Simulation summary

According to r²SCAN, Ba2NiPd3Sn4 (#115) has a bare Drude plasma energy of 4.23 eV, a minimum Drude plasma frequency over polarization directions of 2.85 eV, a lowest-energy plasmon of 11.30 eV, a plasmonic quality factor −ε1/ε2 at 633 nm of 0.61, an αs (opaque sample) of 38 % and a daylight transmittance of a 10 nm film of 40 %.
According to r²SCAN, Sr2Rh3Ir2B4 (Fmmm) has a Sr 4d partial density of states at the Fermi level per eV per Sr atom of 0.17, a Rh 4d partial density of states at the Fermi level per eV per Rh atom of 0.39, an Ir 5d partial density of states at the Fermi level per eV per Ir atom of 0.29 and a B 2p partial density of states at the Fermi level per eV per B atom of 0.30.
At the r²SCAN level, Mg14FeBi (#187) shows a mean atomic volume of 22.1 Å³/atom.
At the r²SCAN level, Ca4ScGa5 (P4/mmm) shows a bare Drude plasma energy of 5.11 eV, a minimum Drude plasma frequency over polarization directions of 3.96 eV, a lowest-energy plasmon of 12.64 eV, a plasmonic quality factor −ε1/ε2 at 633 nm of 0.36, an αs (opaque sample) of 35 % and a daylight transmittance of a 10 nm film of 29 %.